DFT-PBEsol predicts that the neutral Ta(Ti) defect in O4TaTi (space group #14) (36-atom host supercell, chemical potentials taken from the elemental phases) (remark: doubtful) has a defect formation energy of 1.68 eV.

PET-OMAD-S (machine-learned potential) predicts that a neutral Ge vacancy (site 2 of 11) in SnGe11 (space group Pm) (24-atom cell, Sn-rich) (remark: doubtful: a label or description may not fit the structure that was computed) has a defect formation energy of 1.41 eV.